{"formula": "tetragonal Rh2Ti5Ta", "sg": "P-4m2, #115", "xc": "HSE03+SOC", "density of states within about 0.2 eV of the Fermi level [states/eV per atom]": 1.050}